Computed values

1. InAl₃C₃ (space group P-6m2), under uniaxial strain of +0.5% in the [0001] direction: r2SCAN meta-GGA theoretical band-gap energy 0.00 eV
2. KAg₂PS₄ (space group I-42m): HSE06@PBE theoretical direct gap Eg,dir 2.762 eV